Simulation summary

Calculations on BaTmFe4O7 in P21 with r²SCAN+U and HSE06 yield a highest polar longitudinal frequency of 653 cm-1. Calculations on cubic Lu2O3 with DFT-r2SCAN yield a highest polar longitudinal frequency of 617 cm-1.